Calculated properties

Compound & Symmetry & System & Functional & Result & experiment \\
\hline
Rb2NaCrF6 & Fm-3m & Ba substituting for Rb, 1 in 6 & hybrid DFT (HSE06) & computed widest gap near the Fermi level 3.426 eV; computed gap between filled and empty levels 0.000 eV; net spin moment of the cell 10 μB; largest spin moment on one atom 2.969 μB & - \\
wurtzite MgSe & P63mc & Si substituting for Se, 1 in 36 & HSE06+SOC & computed widest gap near the Fermi level 0.947 eV; net spin moment of the cell 1.998 μB; largest spin moment on one atom 0.424 μB; largest orbital moment on one atom, in size 0.197 μB & undoped MgSe (zinc blende, F-43m): band gap = 4.05 eV (300 K) \\